[r2SCAN+rVV10] cubic Sc2OsAu (Fm-3m), (110) facet: vacuum work function = 4.06 eV
[r2SCAN] cubic Ac2InTe (Fm-3m), (331) facet: vacuum work function = 3.24 eV
[r2SCAN] trigonal LiNiSb2 (P-3m1), (10-13) facet, non-spin-polarized: vacuum work function = 3.84 eV
[r2SCAN] monoclinic Zr4Cu2In5 (C2/m), (510) facet: vacuum work function = 4.16 eV
[r2SCAN+rVV10] monoclinic TiNbTe4 (P2/m), (001) facet: vacuum work function = 4.82 eV
[r2SCAN] triclinic Pd13Si2 (P-1), (11-2) facet: vacuum work function = 5.05 eV
[r2SCAN] rhombohedral LiTi3Rh4 (R-3m), (11-20) facet: vacuum work function = 4.41 eV
[r2SCAN+rVV10] HfTe (R-3m), (10-11) surface: vacuum work function = 4.79 eV
[r2SCAN] Y2RhZn (P21/m), (100) surface: vacuum work function = 2.89 eV
[PBEsol] D019 WIr3, (10-13) facet: vacuum work function = 5.00 eV
[rev-vdW-DF2] rhombohedral Bi3Se4 (R-3m), (0001) facet: vacuum work function = 4.86 eV
[r2SCAN] Ca2Rh3Si5 (Ibam), (121) surface: vacuum work function = 3.01 eV
[r2SCAN] rhombohedral CaHf4N5 (R-3m), (0001) facet: vacuum work function = 3.37 eV
[r2SCAN] monoclinic Fe8Co2Si (C2/m), (40-3) facet: vacuum work function = 4.81 eV
[r2SCAN] Mg3HfRh4 (P4/mmm), (111) surface: vacuum work function = 3.91 eV
[r2SCAN] tetragonal cobalt distannide (CoSn2) (I4/mcm), (100) facet: vacuum work function = 4.37 eV
[r2SCAN+rVV10] orthorhombic TaNiB (Cmcm), (131) facet, non-spin-polarized: vacuum work function = 4.16 eV
[r2SCAN] hexagonal pentatitanium trisilicide, (10-11) facet: vacuum work function = 3.55 eV [lab value: Ti5Si3 (P63/mcm): work function = 3.71 eV]
[r2SCAN] cubic NdMgCu4 (F-43m), (100) facet: vacuum work function = 3.79 eV
[r2SCAN] CsCl-type MgPd (Pm-3m), (110) surface: vacuum work function = 4.12 eV
[PBEsol] orthorhombic Ti5Si4 (Pnma), (021) facet: vacuum work function = 4.13 eV
[PBEsol] hafnium tin carbide MAX phase (P6_3/mmc), (10-12) facet: vacuum work function = 3.68 eV
[r2SCAN] hexagonal SmRh3Si2 (P6/mmm), (21-31) facet: vacuum work function = 4.26 eV
[r2SCAN] orthorhombic CaAgIn4 (Cmcm), (010) facet: vacuum work function = 4.11 eV